RPBE//rev-vdW-DF2 predicts that the reaction Rh(C2H4)2(acac)* → Rh(C2H4)(acac)* + C2H4* on Rh(111) precovered with 5.7 NH per nm² (1.57 nm² cell, acac: acetylacetonate) (remark: the barrier may be far too high, as the path may not begin at the reactant's lowest pose; DFT didn't follow the whole path; the reactant is unbound in this method, so this means little) has an energy barrier for the surface reaction from the adsorbed initial state of 2.79 eV.